Computed values

At the r2SCAN+rVV10 level, the reaction SiMe3(NMe2) → C5H14NSi* + H* (by C-H scission; SiMe3(NMe2) = (dimethylamino)trimethylsilane) on pristine Rh(111) (slab cell with a surface area of 0.99 nm²) (remark: r2SCAN+rVV10's magnetism here may be an artefact) shows a Bader charge of the reacting Rh atom at the transition state of 0.04 e, a Bader charge of the reacting C atom at the transition state of -0.91 e and a Bader charge of the reacting H atom at the transition state of 0.04 e.